1. sinoite (disilicon dinitride oxide), Mn substitutional on Si, total spin moment of 2 μB in the +1 charge state and 3 μB in the 0 charge state: HSE06 (remark: such values missed their lab check) full width at half maximum of the emission band at 0 K for electron capture at charge +1 0.60 eV
2. gaseous LiF, name: lithium fluoride: binary-encounter-Bethe (BEB) theory on Hartree-Fock orbitals with an ωB97M-V threshold (remark: this method missed its lab check) σ_max (total electron-impact ionization) 2.99 Å²
3. Ga–As bond cleavage in Ga(OH)₂(H₂O)-AsH₂ (a cluster model of GaAs) by HF in aqueous solution, 3 extra explicit H2O, [etchant] = 1 M, incoming ligand coordinates to the metal first: r2SCAN-D4/SMD//B3LYP-D4 (remark: this method missed its lab check; includes the metal's uptake of water; the metal may hold too few waters) free energy of intermediate 2, with the bond unbroken and a new non-aqua ligand on the metal centre, relative to the isolated reactants at 25 °C -8.0 kJ mol⁻¹
4. H-passivated Si(111), reaction GeH3SiH3(g) + H* → SiH3* + GeH4(g) (exchange with a surface group; the molecule's Si atom gives one of its own H atoms to the leaving group, and takes the surface's) at a surface Si atom, 1.15 nm² surface cell: r2SCAN+rVV10 Δμ⊥ per cell (TS minus unreacted surface, positive toward vacuum) 0.03 e Å, Hirshfeld charge at the TS geometry of the Ge atom taking part in the reaction 0.30 e, change in outward dipole moment per cell from the pre-reaction to the post-reaction surface (any gaseous product removed) 0.00 e Å
5. α-cristobalite SiO₂(101) surface with 4.9 single silanols/nm², etch step (*O)3Si(CH3) + OH(g) → (*O)3Si(CH2•) + H2O(g) (OH• taking H), 1.63 nm² supercell: r2SCAN+rVV10 vibrational zero-point correction to ΔE‡ with respect to the pre-reaction adsorption complex -0.04 eV, ZPE correction to the transition-state energy relative to the separated reactants 0.03 eV, vibrational zero-point correction to ΔE_ads of the unreacted molecule 0.07 eV, ZPE contribution to the overall reaction energy (reactants and products both separated) -0.03 eV
6. Nb4N3 (I4/mmm), B migration by the interstitial mechanism, on the way B takes a site of N and pushes that atom out, in the fastest direction, within the (001) plane, under 1 bar each of B2H6 and H2, as if the solution stayed dilute and no compound formed: r2SCAN+rVV10 + harmonic transition-state theory on rescaled r2SCAN geometries and vibrations (remark: not checked against measurements; a lower path may have been missed; beyond the dilute limit, so only a formal value) log10 P (permeability in atoms/m/s, T = 100 °C) -20.4, log10 P (permeability in atoms/m/s, T = 400 °C) 1.1, log10 P (permeability in atoms/m/s, T = 800 °C) 11.3
7. a-Si₃N₄ (NH₂ areal density = 4.3 nm⁻², NH areal density = 4.3 nm⁻²), etch step (*N)2SiF2 + HF(g) + H2O(g) → (*N)SiF3 + *NH + H2O(g) (HF breaking the Si-N back bond, with H2O as the proton's relay; once the site has reacted with 1 HF), Si center, neighbors before reaction F (1.59 Å), F (1.60 Å), N (1.71 Å) and N (1.73 Å), scission of the 1.71 Å bond, 1.16 nm² cell: transition-state theory on HSE06-D3(BJ)//r2SCAN+rVV10 (remark: r2SCAN+rVV10 missed its lab check on barriers; a proton is already shared or passed in the adsorbed state; its edge-sharing tetrahedra may be unusually reactive; one patch of a glass that a learned potential made; one site of one small amorphous model; the surface is metastable, as it has a lower form) decadic logarithm of the barrier-crossing rate constant in s⁻¹ from the adsorbed state at 25 °C -11.3, decadic logarithm of the barrier-crossing rate constant in s⁻¹ from the adsorbed state at 250 °C -1.1, decadic logarithm of the barrier-crossing rate constant in s⁻¹ from the adsorbed state at 600 °C 4.4
8. non-crystalline Al₂O₃ layer over a non-crystalline In₃GaZn₂O₈ underlayer, In atom (bonded to 4 O at 2.06 to 2.22 Å and 1 N at 2.16 Å; bonded to the added N; 6.4 Å into the amorphous In3GaZn2O8 from the interface) at an O vacancy with added N (charge -1; 6.8 Å into the amorphous In3GaZn2O8 from the interface) in a stack: HSE06 ΔSCF (remark: atoms' shifts narrowly missed their lab check; one small model of the interface; includes a wider rearrangement of the stack) In 3d BE shift (reference: mean peak position inside the amorphous In₃GaZn₂O₈, defect absent) -0.65 eV
9. a 4-layer stack of GaS in AbbA BccB CaaC AbbA stacking, sites lettered from the bottom, anions in capitals: rev-vdW-DF2 (remark: not checked against measurements; this method probably binds layers somewhat too strongly) interlayer adhesion energy per interface 15.89 meV/Å^2
10. structurally rearranged, initially clean (001) face of monoclinic ZrO₂ with 5.6 oxygen atoms per square nanometer each replaced by 2 Cl, surface unit cell of 1.07 nm²: r2SCAN+rVV10 (remark: a rebuilt layer, which a real surface needn't reach) N_broken (back bonds, per cell) 5
11. reaction Zr(CH3CH(CH2)CH3)Cl3* → Zr(CH3C(CH2)CH3)Cl3* + H* on Al-terminated D023-ZrAl3(110): harmonic transition-state theory on rev-vdW-DF2 (remark: this method missed its lab check on barriers; the barrier may be too low, as DFT didn't follow the whole path) log10(kf/s⁻¹) at 200 °C 9.0, log10(kf/s⁻¹) at 300 °C 9.7, log10(kf/s⁻¹) at 400 °C 10.2, common logarithm of the rate constant of the back reaction in s⁻¹ per site, at 300 °C and unit coverages 9.0
12. reaction Rh(CH2CHCHCH2)(Cp)* → Rh(CH2CHCHCH)(Cp)* + H* on Rh(111) precovered with 7.6 CO per nm², 1.57 nm² surface supercell: r2SCAN+rVV10//rev-vdW-DF2 (remark: the same calculation in rev-vdW-DF2 missed its lab check on clean surfaces' barriers; an adsorbate's ring lies on the surface, and has nearly left its metal; only an estimate, as no saddle converged; the slab's lower magnetic state isn't used) forward activation barrier from the adsorbed reactant 1.02 eV
13. free sheet of graphene, one impact of a neutral 5 eV F atom, incident along the normal, aimed at a point 0.1 Å from the highest C atom, on a line that passes 0.10 Å from C at the top and 1.36 Å from C at the top, slab at 0 K: r2SCAN molecular dynamics (remark: not checked against measurements; the total energy wasn't well conserved; one trajectory, not a mean) energy along the normal that the reflected F lacks to escape 0.37 eV, lateral kinetic energy of the reflected F (as it comes clear) 0 eV
14. first transition state in the aqueous cleavage of the Si-O bond of SiF3-OAl(OH)2(H2O) (a cluster model of a silicate of Al) by water (helped by H3PO4), 3 further explicit waters, etchant at 1 mol/L, associative path; at this point: Si-O forms and H transfer: ωB97M-V/SMD//B3LYP-D4 WBI(Si–O_leaving) 0.90, IAO partial charge of the central Si 2.03 e, q_IAO(leaving O) -1.06 e, Wiberg bond order (WBO) of the forming silicon–oxygen bond 0.24
15. initially clean a-InGaZnO₄ carrying 1.7 HCl per square nanometre, recoil ejection of Cl from the surface, single trajectory, Cl bonded to 1 surface Ga atom and 0.61 Å lower than the highest atom, given 5.158 eV of kinetic energy along the outward normal, 1.16 nm² supercell, T = 0 K: r2SCAN molecular dynamics (remark: a learned potential made the glass) mag. moment on the Cl (atomic spheres, 115.3 fs) 0.41 μ_B
16. ligand-exchange intermediate for ReF₆(g) + AlH₃(g) → ReHF₅(g) + AlH₂F(g), doublet, both the original and the newly formed bonds present: ωB97X-D3(BJ) S − ΣS(free reactants) at 298 K, 1 bar -138.0 J/(mol K), Re–Al bond length (additional bond between the reactants) 3.03 Å, Mayer bond order for the additional inter-reactant Re-Al bond 0.17, Hirshfeld group charge Q of the atoms originating from the first reactant -0.19 e, summed atomic spin populations Σρ_spin of the reactant 1 fragment 1.00